crystal & space group & case & theory & remark & result & experiment \\
\hline
MgTi2O4 & Fd-3m & +3% biaxial strain in the (110) plane & hybrid DFT (HSE06) & - & wavenumber of the lowest-lying optical phonon at the Brillouin zone centre (negative if imaginary) -211.9 cm^-1 & - \\
orthorhombic Bi2SiO5 & No. 36 & - & SevenNet-l3i5+D3(BJ) (machine-learned potential) & - & V/N 14 A^3/atom & - \\
Sn5Si & No. 189 & - & DFT (PBEsol) & - & ΔEf 0.2 eV per atom & - \\
ordered Cd0.5Zn0.5Se0.25Te0.75 & No. 8 & - & DFT-LDA & doubtful: it includes the strain energy of another functional's geometry & ΔEf -0.4 eV per atom & - \\
CdBeSSe & Pmn21 & - & HLE16 & - & electron band mass 0.30 m0 & - \\
B8 BaO & - & - & DFT-LDA & - & calculated band gap 2.4 eV & BaO (Fm-3m): band gap 3.9 eV \\
MgTiFe4 & F-43m & - & EAM (force field) & - & bulk modulus B 158 GPa & - \\
Lu2AuCuGe2 & No. 156 & - & DFT (PBEsol) & - & Hill-averaged Poisson ratio 0.268; longitudinal acoustic velocity (polycrystalline average) 4.057 km/s; transverse elastic wave velocity in the polycrystal 2.285 km/s; Debye temperature (elastic) 286.8 K & - \\
Pb3CdS4 & C2/m & - & PET-OMAD-S (machine-learned potential) & - & bulk modulus B 57 GPa & - \\
ordered Ca0.25Sr0.75S & No. 123 & (100) in-plane biaxial strain of +3%, no out-of-plane cell relaxation & r2SCAN+D3(BJ)-ATM & without LO-TO splitting & ω_max(Γ) 264 cm^-1 & - \\
Fr2YInI6 & No. 225 & - & r2SCAN+D3(BJ)-ATM & without LO-TO splitting & ω_max(Γ) 160 cm^-1 & - \\
MgGa2SiAs4 & No. 121 & - & PET-OMat-S+D3(BJ) (machine-learned potential) & - & ΔEf -0.3 eV per atom & - \\
ordered Rb0.5K0.5PF4 & No. 5 & - & PET-MAD-S 1.6 (machine-learned potential) & - & wavenumber of the lowest-lying optical phonon at the Brillouin zone centre (negative if imaginary) 41.99 cm^-1 & - \\
Sc3In3TiSe8 & No. 166 & - & DFT (PBEsol) & - & single-crystal elastic constant C44 28.92 GPa; Hill-averaged Poisson ratio 0.215; longitudinal acoustic velocity (polycrystalline average) 3.859 km/s; transverse elastic wave velocity in the polycrystal 2.324 km/s; Debye temperature (elastic) 263.1 K & - \\
Hf4AsSnN2 & No. 187 & using the Hf4AuSnN2 cell parameters & DFT (PBEsol) & - & DOS within ~0.2 eV of EF 0.404 states/eV per atom & - \\
SnHfF6 & No. 225 & - & DFT (PBEsol) & - & ε∞ (isotropic average) 2.363; directionally averaged long-wavelength refractive index 1.537; birefringence n∥ − n⊥ relative to the optic axis 0.000 & - \\